Calculated properties

DFT (r2SCAN) run on WTi₃N₄ (space group P-3m1) finished: density of states within about 0.4 eV of the Fermi level = 0.400 states/eV per atom
DFT (r2SCAN) run on CoAl (cobalt aluminide) (space group P2₁3), Si-on-Al substitution, doped with 25% silicon finished: density of states within about 0.4 eV of the Fermi level = 0.733 states/eV per atom
SCAN run on AuGaAl (space group I-4m2), Ag-on-Au substitution, 12.5% Ag-doped, under +4.5% (001) epitaxial strain finished: density of states within about 0.4 eV of the Fermi level = 0.278 states/eV per atom
DFT-PBE run on NiAs-type molybdenum mononitride(10-10) surface, 10.0 Å thick film finished: density of states within about 0.4 eV of the Fermi level = 0.753 states/eV per atom